Simulation summary

Formula	Symmetry	System	Theory	Remark	Result
Ti3Hf3C4	P3m1, no. 156	same cell size and shape as Ti3V3C4	r2SCAN	-	mean density of states in a window of roughly ±0.2 eV centred on EF 0.256 states/eV per atom
FeNiZn4Cd2	P4/mmm, no. 123	-	PBEsol	-	mean density of states in a window of roughly ±0.2 eV centred on EF 0.503 states/eV per atom; spin polarisation near the Fermi level -33.13 %; highest spin moment of any atom 2.229 μ_B
Ni3Tl2Se2	R-3m, no. 166	-	rev-vdW-DF2	-	mean density of states in a window of roughly ±0.2 eV centred on EF 0.756 states/eV per atom
CeLi2In	P4/mmm, no. 123	under +4.5% shear between [001] and [100]	PBEsol	-	mean density of states in a window of roughly ±0.2 eV centred on EF 1.514 states/eV per atom; ⟨vF⟩ 2.062 10⁵ m/s; strain energy 4.186 meV/atom; shear stress σs 1.455 GPa
VMoNi8	P4/m	-	r2SCAN+SOC	-	mean density of states in a window of roughly ±0.2 eV centred on EF 1.088 states/eV per atom
Nb5W4	P-3m1, no. 164	-	OFR2	-	mean density of states in a window of roughly ±0.2 eV centred on EF 0.715 states/eV per atom
MgBiF6	R-3m, no. 166	at 8 GPa	r2SCAN	-	mean density of states in a window of roughly ±0.2 eV centred on EF 0.311 states/eV per atom
Nb3Cr5	Cmmm	-	r2SCAN	-	mean density of states in a window of roughly ±0.2 eV centred on EF 0.619 states/eV per atom
Nb6AlPb	Pm-3, no. 200	-	LDA	-	mean density of states in a window of roughly ±0.2 eV centred on EF 1.433 states/eV per atom
A15 Ta	-	-	AM05	-	mean density of states in a window of roughly ±0.2 eV centred on EF 0.959 states/eV per atom
Ta5Mo	Cmmm, no. 65	-	r2SCAN	-	mean density of states in a window of roughly ±0.2 eV centred on EF 1.070 states/eV per atom
InTa3Bi5	P6/mmm, no. 191	biaxial ε∥ = -1%, (10-10) plane	HSE06	doubtful: the k-mesh, or the interpolation on it, may be too coarse	mean density of states in a window of roughly ±0.2 eV centred on EF 0.430 states/eV per atom
VMoN2	Pmma, no. 51	-	LDA	-	mean density of states in a window of roughly ±0.2 eV centred on EF 0.497 states/eV per atom
LaC2	C2/m, no. 12	-	BLYP	-	mean density of states in a window of roughly ±0.2 eV centred on EF 0.161 states/eV per atom
ZnInPO	Pmc21, no. 26	-1.5% strain applied along the [100] axis	v2-sregTM	-	mean density of states in a window of roughly ±0.2 eV centred on EF 0.065 states/eV per atom
HfPt2Ni	I4/mmm, no. 139	-	LDA	-	mean density of states in a window of roughly ±0.2 eV centred on EF 0.522 states/eV per atom; ⟨vF⟩ 3.679 10⁵ m/s
CsCl-type VRu	-	under uniaxial strain of +2.4% in the [111] direction, other dimensions fixed	HSE06	-	mean density of states in a window of roughly ±0.2 eV centred on EF 1.218 states/eV per atom; ⟨vF⟩ 3.925 10⁵ m/s; strain energy 6.996 meV/atom; σ (uniaxial, tension positive) 7.673 GPa
Mo2WTe6	C2/m, no. 12	-	LDA	-	mean density of states in a window of roughly ±0.2 eV centred on EF 0.609 states/eV per atom
HfNbN	P4/nmm, no. 129	-	HSE06	-	mean density of states in a window of roughly ±0.2 eV centred on EF 0.381 states/eV per atom; polycrystalline shear modulus in the Voigt-Reuss-Hill approximation 129.6 GPa; Hill-averaged Young's modulus 326.4 GPa; elastic constant C11 368.5 GPa; elastic constant C12 122.7 GPa; elastic constant C13 157.3 GPa
Fe4STe3	P4mm, no. 99	biaxial ε∥ = +3%, (001) plane	LDA	-	mean density of states in a window of roughly ±0.2 eV centred on EF 0.865 states/eV per atom; spin polarisation near the Fermi level 11.48 %; highest spin moment of any atom 2.074 μ_B
Al4NP2Sb	Amm2, no. 38	under +1.5% shear between [010] and [001]	PBEsol	-	mean density of states in a window of roughly ±0.2 eV centred on EF 0.182 states/eV per atom; strain energy 0.720 meV/atom; shear stress σs 0.806 GPa
ZrIr6Al	P4/mmm, no. 123	-	M06-SX	-	mean density of states in a window of roughly ±0.2 eV centred on EF 0.362 states/eV per atom
1T-NbSe2	-	-	rev-vdW-DF2	-	mean density of states in a window of roughly ±0.2 eV centred on EF 0.580 states/eV per atom; ⟨vF⟩ 4.818 10⁵ m/s
NiCoPd3Al	P-6m2, no. 187	same cell size and shape as NiAuPd3Al	LDA	-	mean density of states in a window of roughly ±0.2 eV centred on EF 1.206 states/eV per atom; spin polarisation near the Fermi level -68.40 %; highest spin moment of any atom 1.924 μ_B